Computed values

Compound	Symmetry	System	Theory	Remark	Result	experiment
Sn2CuSr(001) slab	Cmcm	6.8 Å film	GGA-PBEsol	-	surface energy per unit area 0.82 J m⁻²	-
Ca2La3Ir2	C2/m	(110) surface, 3.7 Å film	GGA-PBEsol	-	average DOS within approximately ±0.2 eV of the Fermi level 0.937 states/eV per atom	-
Al3Ru4Mo	P4/mmm	neutral V_Al (site 2 of 3), 32-atom cell, from the pure elements	HSE	doubtful: it includes the strain energy of another functional's geometry	E_f 5.46 eV	-
VCsSe2	C2/c	-	GGA-PBEsol	-	bulk elastic modulus 18 GPa	-
Ir7Mn	I4/mmm	substitutional vanadium on the Mn site, 1 in 4	r2SCAN+rVV10	-	substitution energy -1.17 eV	-
rock salt lead telluride	-	-	r²SCAN	-	calculated E_g^dir 1.094 eV	smallest direct gap = 0.32 eV (rocksalt, 300 K)
Cu3Sn	P63/mmc	In substituting for Cu, 1 in 18	LDA	-	average DOS within approximately ±0.4 eV of the Fermi level 0.249 states/eV per atom	-
Ga2Cu2LaMg	P-3m1	-	MACE-MPA-0 (machine-learned potential)	-	mean atomic volume 19.3 Å3/atom	-